{"compound": "2H-SnS2", "space_group": "P-3m1", "system": "+1.5% shear strain between [0001] and [11-20]", "method": "HSE06+D3", "frequency of the lowest Γ-point optical mode (negative values denote imaginary frequencies) [cm-1]": 205.7}
{"compound": "PdNiCu4", "space_group": "P4/mmm, tetragonal", "method": "r2SCAN", "D(E) averaged from about 0.2 eV below to about 0.2 eV above E_F [states/eV per atom]": 0.443, "isotropically averaged Drude plasma energy [eV]": 6.351, "ħω_p,ab [eV]": 6.444, "Drude plasma frequency for light polarized along c [eV]": 6.163, "directionally averaged resistivity–mean free path product [10⁻¹⁶ Ω m²]": 8.325, "(ρλ)_ab [10⁻¹⁶ Ω m²]": 7.623}
{"compound": "aluminum niobate", "space_group": "P2/c, monoclinic", "method": "PBEsol", "remark": "doubtful", "reciprocal of the direction-averaged inverse hole effective mass [m_0]": 2.069}
{"compound": "WMo2Cr", "space_group": "P4/mmm", "method": "PBEsol", "remark": "without LO-TO splitting", "highest Γ-point phonon frequency [cm-1]": 262}
{"compound": "TaNbAsN", "space_group": "Pc, monoclinic", "method": "r2SCAN", "E_f [eV per atom]": -0.7}
{"compound": "YInF4", "space_group": "C2/c, monoclinic", "method": "r2SCAN", "frequency of the lowest Γ-point optical mode (negative values denote imaginary frequencies) [cm-1]": 38.40, "⟨ε_∞⟩": 2.836, "long-wavelength index of refraction (isotropic average)": 1.684}
{"compound": "Lu2Co2Al", "space_group": "Immm, orthorhombic", "method": "HSE06", "volume [Å³ per atom]": 17}
{"compound": "FrYTe2", "space_group": "P63/mmc, hexagonal", "method": "PBEsol", "m_e* [m_0]": 0.44}
{"compound": "Ta5VPd4", "space_group": "Cmmm", "method": "r2SCAN+SOC", "E_f [eV per atom]": -0.3}
{"compound": "HfTiC", "space_group": "Pmn21", "method": "optB86b-vdW", "volume [Å³ per atom]": 15}
{"compound": "ScPdCuSn", "space_group": "F-43m, cubic", "method": "PBEsol", "ρ(300 K) [μΩ-cm]": 33}
{"compound": "MgGa", "space_group": "R-3m, rhombohedral", "method": "r2SCAN", "D(E) averaged from about 0.2 eV below to about 0.2 eV above E_F [states/eV per atom]": 0.339, "average v_F [10⁵ m/s]": 12.06, "isotropically averaged Drude plasma energy [eV]": 8.996, "ħω_p,ab [eV]": 9.617, "Drude plasma frequency for light polarized along c [eV]": 7.603, "directionally averaged resistivity–mean free path product [10⁻¹⁶ Ω m²]": 8.185}
{"compound": "TiNb2Al9", "space_group": "Fmmm", "system": "at 10 GPa", "method": "r2SCAN", "cell length a [Å]": 5.300, "b [Å]": 8.382, "lattice parameter c [Å]": 15.89, "volumetric mass density [g cm⁻³]": 4.484, "average nearest-neighbor distance [Å]": 2.638, "smallest first-neighbour distance of titanium [Å]": 2.622}
{"compound": "MnAl2Te4", "space_group": "I-42m, tetragonal", "system": "+2.25% [001]/[110] shear strain", "method": "HSE06", "computed E_gap [eV]": 2.0}
{"compound": "alpha-CF4", "space_group": "C2/c", "system": "at 2 GPa", "method": "r2SCAN+D3(BJ)", "computed E_gap [eV]": 10.9}
{"compound": "ordered In0.5Ga0.5As0.5Sb0.5", "space_group": "P-4m2, tetragonal", "method": "SOGGA11-X", "computed E_gap [eV]": 1.6}
{"compound": "Hf2ZrPtS8", "space_group": "C2/m, monoclinic", "method": "LDA", "computed minimum direct band gap [eV]": 0.634}
{"compound": "ordered In0.8Ga0.2As0.2Sb0.8", "space_group": "Imm2, orthorhombic", "system": "under an applied pressure of 6 GPa", "method": "PET-OMat-S (machine-learned potential)", "remark": "without LO-TO splitting", "highest Γ-point phonon frequency [cm-1]": 225}
{"compound": "ScAgCd2", "space_group": "Fm-3m, cubic", "system": "(111)-plane biaxial strain: -0.8%", "method": "TM", "volume [Å³ per atom]": 19}
{"compound": "Sr3Ca3GeO8", "space_group": "C2/m, monoclinic", "method": "PBEsol", "computed minimum direct band gap [eV]": 2.162}
{"compound": "RhPb2", "space_group": "Fm-3m", "method": "r2SCAN", "D(E) averaged from about 0.2 eV below to about 0.2 eV above E_F [states/eV per atom]": 0.486, "average v_F [10⁵ m/s]": 7.763}
{"compound": "Ca2ZnH3O3F3", "space_group": "Cm, monoclinic", "method": "r2SCAN", "computed E_gap [eV]": 4.8}
{"compound": "Bi2GeS", "space_group": "I-42d, tetragonal", "system": "cell parameters taken from Tl2GeS", "method": "r2SCAN", "D(E) averaged from about 0.2 eV below to about 0.2 eV above E_F [states/eV per atom]": 0.470}
{"compound": "BaRh2AsP", "space_group": "I4mm, tetragonal", "method": "SOGGA", "E_f [eV per atom]": -0.9}
{"compound": "PbSi3CGe3", "space_group": "Amm2", "system": "+2.25% biaxial strain in the (010) plane", "method": "HSE12s", "D(E) averaged from about 0.2 eV below to about 0.2 eV above E_F [states/eV per atom]": 0.222, "energy difference ΔE with respect to the unstrained lattice [meV atom⁻¹]": 6.573, "⟨σ_∥⟩ (tension positive) [GPa]": 2.450}
{"compound": "TiV2Ga4", "space_group": "I4/mmm, tetragonal", "method": "PBEsol", "remark": "doubtful", "ρ(300 K) [μΩ-cm]": 37}
{"compound": "Hf3Sn2S5Se5", "space_group": "P3m1", "method": "rVV10", "computed E_gap [eV]": 0.3}
{"compound": "TaNi2Si2", "space_group": "I4/mmm, tetragonal", "method": "HISS", "remark": "without LO-TO splitting", "highest Γ-point phonon frequency [cm-1]": 576}
{"compound": "ordered Mg0.5Hg0.5Se", "space_group": "I-42d, tetragonal", "system": "+1% axial strain in the [001] direction", "method": "HSE06", "mean transverse normal strain [%]": -0.414}
{"compound": "MnPb4", "space_group": "Im-3m", "method": "PBEsol", "frequency of the lowest Γ-point optical mode (negative values denote imaginary frequencies) [cm-1]": -33.79}
{"compound": "ordered ZnS0.5Se0.5", "space_group": "P3m1, trigonal", "system": "under an applied pressure of 2 GPa", "method": "PBEsol", "frequency of the lowest Γ-point optical mode (negative values denote imaginary frequencies) [cm-1]": 56.66, "lattice thermal conductivity at 300 K, averaged over x, y and z [W/(m·K)]": 19.09, "κ_lat ⊥ c at 300 K [W/(m·K)]": 19.58, "c-axis lattice thermal conductivity at 300 K [W/(m·K)]": 18.11, "average lattice thermal conductivity of the isotopically pure crystal at 300 K [W/(m·K)]": 20.04}
{"compound": "TaV2Si6", "space_group": "C222", "method": "PBEsol", "remark": "without LO-TO splitting", "highest Γ-point phonon frequency [cm-1]": 440}